ZrCl4 in P2/c, -2% uniaxial strain along [100] by PBE+D3(BJ) => longest Cl–X distance (X = first-shell neighbor) 2.681 Å, mean ε_trans 0.680 %
ScTaSb2Cl2 in P2/m, at 8 GPa by PBE+D3(BJ) => longest Cl–X distance (X = first-shell neighbor) 2.500 Å, dilatation ΔV/V -12.55 %